Simulation summary

With r²SCAN+rVV10, we obtain for AgMg(110) on ThO2(111) (fluorite structure) (remark: this method failed a lab check: a work of adhesion's change between two substrates) an interface separation energy of 0.890 J/m^2, an interfacial work of adhesion (bounded above by 2γ of the metal) of 0.894 J/m^2 and a Young–Dupré contact angle of 100 degrees.

With r²SCAN+rVV10, we obtain for a hexagonal Ta2AlC(0001)/cubic CdTe(110) junction (remark: this method failed a lab check: work of separation) a work of separation per unit area of 2.10 J/m^2.

With r²SCAN+rVV10, we obtain for a MgCu2-type NdPt2(110)/cubic CeO2(110) junction (remark: this method failed a lab check: work of separation) a work of separation per unit area of 2.23 J/m^2.

With r²SCAN+rVV10, we obtain for an orthorhombic perovskite NdScO3(100)/cubic Si(100) junction, coincidence cell 2 a work of separation per unit area of 1.60 J/m^2, a shortest nearest-neighbour distance across the interface of 1.71 Å and an interface dipole Δ of -1.79 eV.

Calculations on an orthorhombic Ag2GeO3(010)/TiO2(101) (P42/mnm) junction with r²SCAN+rVV10 yield a work of separation per unit area of 1.62 J/m^2, a shortest nearest-neighbour distance across the interface of 1.76 Å and an interface dipole Δ of -1.06 eV.

With r²SCAN+rVV10, we obtain for a cubic ScPt3(100)/orthorhombic Bi2GeO5(110) junction, coincidence cell 3 (remark: this method failed a lab check: work of separation) a work of separation per unit area of 2.10 J/m^2.

Calculations on a tetragonal InGaAs2(100) [zincblende (110)]/rhombohedral RbHoSe2(10-14) junction with r²SCAN+rVV10 yield a work of separation per unit area of 0.563 J/m^2, a shortest nearest-neighbour distance across the interface of 2.75 Å and an interface dipole Δ of 0.988 eV.

Calculations on a tetragonal Ta2Si(101)/face-centered cubic Al(100) junction, coincidence cell 4 with r²SCAN+rVV10 yield a work of separation per unit area of 3.36 J/m^2, a shortest nearest-neighbour distance across the interface of 2.44 Å and a CPD of -0.261 eV.

With r²SCAN+rVV10, we obtain for a trigonal Ni2In3(0001)/cubic ScS(100) junction a work of separation per unit area of 1.13 J/m^2, a shortest nearest-neighbour distance across the interface of 2.84 Å and a CPD of 1.55 eV.

With r²SCAN+rVV10, we obtain for a cuprite Cu2O(111)/cubic MgAl2O4(111) junction, coincidence cell 2 a work of separation per unit area of 2.34 J/m^2, a shortest nearest-neighbour distance across the interface of 1.75 Å and an interface dipole Δ of 2.82 eV.

With r²SCAN+rVV10, we obtain for Fm-3m PbS(100) on Fd-3m Ge(100) a work of separation per unit area of 0.770 J/m^2, a shortest nearest-neighbour distance across the interface of 3.13 Å and an interface dipole Δ of -0.636 eV.

Calculations on a tetragonal MgF2(100)/orthorhombic GaO2H(100) junction with r²SCAN+rVV10 yield a work of separation per unit area of 1.58 J/m^2, a shortest nearest-neighbour distance across the interface of 2.05 Å and an interface dipole Δ of 0.437 eV.

Calculations on a cubic ZnSe(100)/scheelite-type SrZnF4(001) junction with r²SCAN+rVV10 yield a work of separation per unit area of 0.841 J/m^2, a shortest nearest-neighbour distance across the interface of 2.11 Å and an interface dipole Δ of 1.33 eV.

Calculations on a bct In(101)/face-centered cubic Au(111) junction with r²SCAN+rVV10 yield a work of separation per unit area of 1.77 J/m^2, a shortest nearest-neighbour distance across the interface of 2.73 Å and a CPD of -1.20 eV.

With r²SCAN+rVV10, we obtain for a monoclinic MnPS3(001)/4H SiC(0001)B junction, coincidence cell 2 a work of separation per unit area of 0.531 J/m^2, a shortest nearest-neighbour distance across the interface of 2.37 Å and an interface dipole Δ of -0.756 eV.

With r²SCAN+rVV10, we obtain for a cubic LaPb3(110)/distorted antiperovskite Ca3AsN(100) junction (remark: this method failed a lab check: work of separation) a work of separation per unit area of 1.36 J/m^2.

Calculations on a face-centered cubic Pb(111)/rhombohedral Te4O9(0001) junction with r²SCAN+rVV10 (remark: this method failed a lab check: work of separation) yield a work of separation per unit area of 0.400 J/m^2.

Calculations on P63/mmc Hf(10-10) on Pm-3m MgPd(110) with r²SCAN+rVV10 yield a work of separation per unit area of 3.01 J/m^2, a shortest nearest-neighbour distance across the interface of 2.58 Å and a CPD of -0.218 eV.

Calculations on I4/mmm In(101) on Fm-3m Fe3Al(100) with r²SCAN+rVV10 yield a work of separation per unit area of 2.59 J/m^2, a shortest nearest-neighbour distance across the interface of 2.64 Å and a CPD of -0.153 eV.

Calculations on a tetragonal PrOCl(001)/tetragonal PbTiO3(100) junction with r²SCAN+rVV10 yield a work of separation per unit area of 0.633 J/m^2, a shortest nearest-neighbour distance across the interface of 2.65 Å and an interface dipole Δ of -0.742 eV.

Calculations on a cubic GaP(110)/tetragonal AgGaS2(110) junction with r²SCAN+rVV10 yield a work of separation per unit area of 0.810 J/m^2, a shortest nearest-neighbour distance across the interface of 2.19 Å and an interface dipole Δ of -0.182 eV.

With r²SCAN+rVV10, we obtain for a cubic YPd3(100)/cubic ScPd3(100) junction, coincidence cell 2 a work of separation per unit area of 4.23 J/m^2, a shortest nearest-neighbour distance across the interface of 2.78 Å and a CPD of 0.743 eV.

Calculations on Pm-3m YMg(110) on R-3m Sb2Te3(0001) with r²SCAN+rVV10 (remark: this method failed a lab check: work of separation) yield a work of separation per unit area of 1.67 J/m^2.

With r²SCAN+rVV10, we obtain for a cubic V3Sn(100)/cubic SrPd2(100) junction a work of separation per unit area of 2.89 J/m^2, a shortest nearest-neighbour distance across the interface of 2.42 Å and a CPD of -0.136 eV.